Q: What does r2SCAN give for CSbTi4 (space group C2/c, #15)?
A: The Ti 3d PDOS at EF (states/eV/Ti atom) is 0.90, the C 2p PDOS at EF (states/eV/C atom) is 0.068, the Sb 5s PDOS at EF (states/eV/Sb atom) is 0.015 and the Sb 5p PDOS at EF (states/eV/Sb atom) is 0.083.